First-principles data

Q: What does PBE+D4 give for a two-dimensional structure of δ-gallium monoselenide (thickness 1 layer)?
A: The E_vac − E_CBM is 3.71 eV.
When GaSe (phase not stated) is measured, the electron affinity is 3.35 eV.